interstitial N2 in a-InGaZnO4 (cooling rate 270 K/ps), vs. gas-phase N2, Fermi level set to the CB edge, site by a void, relaxed structure for q = 0: N2 molecule, r(N–In) = 2.49 Å at one end, no N–metal bond at the other | HSE06 (relaxed in HSE06) (remark: a learned potential made the glass; not checked against measurements; without dispersion; one site in one model) | formation energy (charge 0): 1.17 eV
hydrogen adatom on the (0001) face of ruthenium with a pre-existing adlayer of 2.5 2,4-pentanedionate ligands per nm², 1.59 nm² cell, acac: acetylacetonate | optB88-vdW//rev-vdW-DF2 (remark: the same calculation in rev-vdW-DF2 missed its lab check on clean surfaces) | formation energy (against H2(g)): -0.58 eV
CH2OH adsorbed on Mo(110) precovered with 7.1 F per nm², 1.12 nm² cell | r2SCAN+rVV10//rev-vdW-DF2 (remark: the same calculation in rev-vdW-DF2 missed its lab check on clean surfaces; the layer rearranges into a higher form than its reference, and a lower one may exist) | formation energy (against CH4(g), H2O(g) and H2(g)): 0.70 eV | change in adsorption energy from the clean surface (positive if weaker): 0.24 eV